When the (100) surface of HfTi2O (space group Cmmm) (11.4 Å film) is calculated with r2SCAN, the mean distance to the nearest neighbour is 2.129 Å, the distance between the film's outermost nuclei is 9.540 Å and the shortest distance between two atoms is 2.063 Å.